We ran hybrid DFT (HSE06) on MnSbF8 in C2 and found that its net moment is 0.00 μB per atom.
We ran r2SCAN+rVV10 on HfAc2Se4S in Pbam and found that its net moment is 0.00 μB per atom.
When IrSrF7 in C2/m is calculated with DFT (PBE), the net moment is 0.00 μB per atom.
We ran r2SCAN+rVV10 on ZnK2SiS4 in C2 and found that its net moment is 0.00 μB per atom.
When ScLiGe in P-62m is calculated with DFT (PBE), the net moment is 0.00 μB per atom.
When VCrLiF6 in P42nm is calculated with DFT (PBE), the net moment is 0.67 μB per atom.
When ordered Mg0.5Zn0.5O in I41/amd is calculated with DFT (r2SCAN), the net moment is 0.00 μB per atom.
When Sn4InRb3 in Cmcm is calculated with DFT (r2SCAN), the net moment is 0.00 μB per atom.
When vanadium dichloride (VCl2) in Pnn2 is calculated with r2SCAN+U+rVV10, the net moment is 0.00 μB per atom.
When W2Cs3Cl9 in R3m is calculated with r2SCAN+U+rVV10, the net moment is 0.00 μB per atom.
When RuNaBrF5 in P-1 is calculated with r2SCAN+rVV10, the net moment is 0.00 μB per atom.
We ran DFT (PBE) on ScErO3 in Pnma (remark: 4f moments left out) and found that its net moment is 0.00 μB per atom.
When Mo2VNbB4 in Amm2 is calculated with DFT (r2SCAN), the net moment is 0.00 μB per atom.
We ran r2SCAN+rVV10 on TiAg2Br6 in P-31m and found that its net moment is 0.00 μB per atom.
When ordered Ba0.5Sr0.5I2 in Pmc21 is calculated with HSEsol, the net moment is 0.00 μB per atom.
We ran r2SCAN+rVV10 on lutetium oxychloride (LuOCl) in P63mc and found that its net moment is 0.00 μB per atom.